Formula; Space group; System; Theory; Density of electronic states g(E) within roughly 0.2 eV on either side of the Fermi level [states/eV per atom]; Energy relative to the unstrained structure [meV per atom]; Uniaxial stress σ (positive in tension) [GPa]
ZrGeSb; P4/nmm; +2% [001] uniaxial strain, lateral dimensions fixed; r²SCAN; 0.327; 5.547; 4.023